First-principles data

orthorhombic LuRu2RhB2 (Cmmm, No. 65) by DFT-PBEsol => bulk modulus B_0 243 GPa
orthorhombic Ti3Zn2Al (Cmmm, No. 65) by DFT-PBEsol => bulk modulus B_0 121 GPa
rhombohedral CsLi2AsBr6 (R-3, No. 148) by DFT-PBEsol => bulk modulus B_0 13 GPa
monoclinic CdZn3Se2STe (Cm, No. 8) by DFT-PBEsol => bulk modulus B_0 57 GPa
rhombohedral GaPTe2 (R-3m, No. 166) by DFT-PBEsol => bulk modulus B_0 52 GPa
monoclinic Sr2CaPbS4 (P2/m, No. 10) by DFT-PBEsol => bulk modulus B_0 57 GPa
ZrNb3C3 (R3m) by PET-OMat-S (machine-learned potential) (remark: doubtful: the cell is unstable against strain in DFT) => bulk modulus B_0 209 GPa
ZrPd2In (Fm-3m) by DFT-PBEsol => bulk modulus B_0 157 GPa